cubic BAs (F-43m), Ni on B's site, in its lowest form at each charge; HSE (remark: a charge isn't stable at this strain; not checked against measurements); ε(-1/-2) − E_VBM at -2% (001) biaxial strain, lowest-energy orientation 1.561 eV; ε(-1/-2) − E_VBM at +2% (001) biaxial strain, lowest-energy orientation 1.478 eV
germanium (100)-(2×1) surface whose dimers each carry one OH and one H, with OH always on the same side of the row, etch step (*Ge)2(*GeH)Ge(OH) + HBr(g) → (*Ge)2GeBr(OH) + *GeH2 (HBr breaking the Ge-Ge dimer bond), at the Ge that starts bonded to O at 1.80, Ge at 2.44, Ge at 2.45 and Ge at 2.51 Å, whose 2.51 Å bond breaks, 1.28 nm² cell; transition-state theory on rev-vdW-DF2//r2SCAN+rVV10 (remark: r2SCAN+rVV10 missed its lab check on barriers; a higher saddle may lie on the way; a proton is already shared or passed in the adsorbed state); log10 of the elementary-step rate constant in s⁻¹ from the adsorbed state at T = 25 °C -10.3; log10 of the elementary-step rate constant in s⁻¹ from the adsorbed state at T = 250 °C -0.1; log10 of the elementary-step rate constant in s⁻¹ from the adsorbed state at T = 600 °C 5.4
TiAl (titanium monoaluminide) (P4/mmm), L10 structure, in tension along [110], other stresses relaxed; r²SCAN (remark: past the first instability in r2SCAN); spacing of the Ti-Ti neighbours stretched most by the load at 7.5% strain in tension 3.022 Å; spacing of the Ti-Ti neighbours stretched most by the load at 10% strain in tension 3.092 Å; spacing of the Ti-Ti neighbours stretched most by the load at 12.5% strain in tension 3.162 Å; spacing of the Ti-Ti neighbours stretched most by the load at 13.9% strain in tension 3.203 Å; spacing of the Ti-Ti neighbours stretched most by the load at 15% strain in tension 3.233 Å; spacing of the Ti-Ti neighbours stretched most by the load at 15.6% strain in tension 3.250 Å
sinoite (disilicon dinitride oxide), pair made of a P dopant on a Si site and a P dopant on a Si site (P_{Si}–P_{Si}), charge -1, spin 1/2, about C1 symmetry; PBEsol on HSE06 geometries (remark: this charge is never the stable one); combined contribution of all nitrogen atoms to the net spin magnetisation 0.14 electrons; combined contribution of all oxygen atoms to the net spin magnetisation 0.15 electrons; combined contribution of all phosphorus atoms to the net spin magnetisation 0.64 electrons; combined contribution of all silicon atoms to the net spin magnetisation 0.06 electrons
hydroxylated α-Al2O3(0001), with 15.3 bridging OH per nm², C atom (in a molecule with no bond to the surface; bonded to 2 H, N and C) of intact adsorbed (3-aminopropyl)triethoxysilane, coverage 0.73 per nm²; r2SCAN on r2SCAN+rVV10 geometries; ground-state Bader charge of C 0.40 e; atoms-in-molecules (AIM) charge on C with the core vacancy present and its charge counted -0.73 e; increase in the adsorbate's Bader electron population with the core hole (an overestimate of the charge transfer) 0.08
hexagonal lanthanum sesquioxide, pair made of an Al dopant on a La site and a N dopant on an O site (Al_{La}–N_{O}), charge +4, at a 4-fold site of O, C1 symmetry, atom: the defect's Al, with 3 O, 1 N and 1 La as neighbours; r²SCAN; largest eigenvalue of the on-site force-constant matrix (all other atoms held fixed) 32.3 eV/Å²; self-force constant along the middle principal axis with the rest of the lattice frozen 26.6 eV/Å²; on-site IFC (softest axis, other atoms fixed) 19.9 eV/Å²
interstitial O in amorphous InGaZnO4 (cooled at 3 K/ps), at a site where it rests at charge 0 as a peroxide ion, with O bonded to Zn at 2.08 Å, Ga at 2.20 Å, Zn at 2.21 Å, and O bonded to Ga at 1.93 Å, In at 2.20 Å, Fermi level at the conduction band minimum, against ½O2; HSE (remark: a learned potential made the glass; not checked against measurements, and a related check on crystals missed; one site in one model; includes a lasting rearrangement of the glass); energy of formation for charge state -2 -1.38 eV
O at the Σ5 (001) twist GB in fcc Rh, one solute atom per 0.72 nm²; RPBE (remark: the same calculation in r2SCAN missed its lab check); min E_seg vs. interstitial solute in bulk Rh (E_seg < 0: segregation favored) -1.27 eV